Within r2SCAN, Ca2TiO4 (I4/mmm) is found to have a minimum swap energy ΔE_swap over pairs of unlike atoms of 2.56 eV.
Within HSE06, tetragonal Li₂PbGeS₄ (I4̄2m) is found to have a minimum swap energy ΔE_swap over pairs of unlike atoms of 1.15 eV.
Lu3MgCo2 (P4/mmm) was studied in r2SCAN, where its minimum swap energy ΔE_swap over pairs of unlike atoms equals 1.38 eV.
cubic Mn₃IrGe (P2₁3) was studied in r2SCAN, where its minimum swap energy ΔE_swap over pairs of unlike atoms equals 0.63 eV.
Ag2MgSiSe4 (I-4) was studied in HSE06, where its minimum swap energy ΔE_swap over pairs of unlike atoms equals 0.33 eV.
Within r2SCAN, SrMg2Cu2 (C2/m) is found to have a minimum swap energy ΔE_swap over pairs of unlike atoms of 1.05 eV.
Within r2SCAN, rhombohedral Mn₅Al₈ is found to have a minimum swap energy ΔE_swap over pairs of unlike atoms of -1.41 eV.
AgCdGaTe3 (C2221) (elements: metals) was studied in r2SCAN, where its minimum swap energy ΔE_swap over pairs of unlike atoms equals 0.18 eV.
tetragonal Mn₃FeAl₄ (P4/mmm) (elements: metals) was studied in r2SCAN, where its minimum swap energy ΔE_swap over pairs of unlike atoms equals 0.12 eV.
orthorhombic Sr₂Si was studied in r2SCAN+rVV10 (remark: another defect is cheaper), where its minimum swap energy ΔE_swap over pairs of unlike atoms equals 4.43 eV.
orthorhombic MgCuZn (Imma) was studied in r2SCAN, where its minimum swap energy ΔE_swap over pairs of unlike atoms equals 0.06 eV.
Within r2SCAN, tetragonal TaNi₂ (I4/mmm) is found to have a minimum swap energy ΔE_swap over pairs of unlike atoms of 2.63 eV.